Simulation summary

[DFT (r2SCAN)] HfO2 in Pca21, Si on Hf's site next to Si on Hf's site, charge -2, C1 symmetry, local vibrational mode: the 4th highest of 7: modal KE fraction (O neighbour, 1.67 Å from defect Si) = 0.30, fractional contribution to the mode's kinetic energy from the defect silicon atom whose nearest oxygen neighbour is further away = 0.21, modal KE fraction (O neighbour, 1.66 Å from defect Si) = 0.20, fractional contribution to the mode's kinetic energy from the defect silicon atom whose nearest oxygen neighbour is closer = 0.08, modal KE fraction (O neighbour, 1.63 Å from defect Si) = 0.07